Calculated properties

With ωB97X-D3(BJ), we obtain for the gas-phase ligand exchange TiCpCl3 + Al(CH3)3 → Ti(CH3)Cl3 + Al(CH3)2Cp a relative entropy ΔS of the singlet TS in step 2 of 2 at 298 K and 1 bar (separated reactants as zero) of -182.1 J/(mol K) and a ΔZPE‡ relative to separated reactants (singlet path, step 2 of 2) of -1.6 kJ/mol.

Calculations on the ligand-exchange pathway from WO2Cl2 + In(CH3)3 to WO2(CH3)Cl + In(CH3)2Cl in the gas phase with ωB97X-D3(BJ) yield an activation entropy on the singlet pathway, T = 298 K, p = 1 bar, separated-reactant reference of -188.2 J/(mol K) and a ΔZPE‡ (singlet path, relative to separated reactants) of 4.9 kJ/mol.